Simulation summary

Formula & Case & Method & Remark & Initial-state In 1s binding energy relative to the average for indium in the defect-free film [eV] & Initial-state In 1s core-level shift (CLS) from the same atom's binding energy in the pristine structure [eV] \\
\hline
InGaZnO4 with an amorphous structure & In atom (bonded to 5 O; 3.82 Å from the defect) at an O vacancy holding one H (charge +1; as H on metal; the missing O was bonded to 1 In and 2 Zn; nearest metals Zn at 2.0 Å, In at 2.1 Å, Zn at 2.3 Å, Ga at 2.8 Å and Ga at 3.0 Å) & r²SCAN & not checked against measurements; a learned potential made the glass; without the cell's charged background, about 0.2 eV higher per unit of positive charge; with the core hole its sign may differ & 0.35 & 0.28 \\